Calculated properties

Within HSE06@PBE, a two-dimensional (2D) nanosheet of In2ClBr is found to have a calculated minimum direct energy gap of 3.135 eV.